First-principles data

Within r2SCAN+U, Ni₅Sr₁₀O₁₉ (Immm) is found to have a bulk modulus K of 114 GPa.